| Crystal | Symmetry | Method | Plasma frequency [eV] | Rms Fermi velocity [×10⁵ m/s] | Resistivity times mean free path [×10⁻¹⁶ Ω m²] | Lowest plasma frequency [eV] | Highest plasma frequency [eV] | Resistivity times mean free path along best axis [×10⁻¹⁶ Ω m²] |
|---|---|---|---|---|---|---|---|---|
| SrPtSb2 | #63 | r2SCAN+rVV10 | 4.29 | 7.97 | 22.6 | 2.54 | 5.49 | 15.2 |